Computed values

At the HSE06 level, LuRu (Pm-3m) (r²SCAN geometry) shows a ρ₀ × λ, isotropic constant electron mean free path of 7.69 ×10⁻¹⁶ Ω m². According to r2SCAN, a Ga atom (with a share of the trapped electrons; neighbours O at 1.85, 1.90, 2.04 and 2.31 Å; nearest metal Ga at 2.46 Å; 1.59 Å from the defect) at an O vacancy (charge 0; the missing O was bonded to 3 Ga; nearest metals Ga at 1.5 Å, Ga at 1.6 Å, Ga at 2.2 Å, Ga at 3.5 Å and Ga at 3.9 Å) in amorphous In-Ga oxide (In:Ga = 1:5) (remark: such values missed their lab check; a learned potential made the glass) has a ⁷¹Ga quadrupole coupling C_Q (eQV_zz/h) of -25.0 MHz and an asymmetry parameter of the nuclear quadrupole interaction of 0.88.